Within rev-vdW-DF2, the reaction SiN(CH3)2* → N(CH3)2* + Si* on Sc/Si-terminated ScSi(010) (axes c < a < b) is found to have a stretched N-Si bond length in the TS geometry (bond breaking) of 2.57 Å, an absolute value of the transition-state imaginary frequency, frozen slab of 152 1/cm, a net adsorbate charge at the transition state from Bader analysis of -1.07 e and a zero-point vibrational energy correction to the forward reaction barrier of -0.04 eV.
Within rev-vdW-DF2, the reaction SiN(C(CH3)(NCH(CH3)2))(CH(CH3)2)* → iPr-amd* + Si* on Co/Si-terminated CoSi2(110) (iPr-amd: N,N'-diisopropylacetamidinate) is found to have a stretched N-Si bond length in the TS geometry (bond breaking) of 2.31 Å, an absolute value of the transition-state imaginary frequency, frozen slab of 83 1/cm, a net adsorbate charge at the transition state from Bader analysis of -0.40 e and a zero-point vibrational energy correction to the forward reaction barrier of -0.05 eV.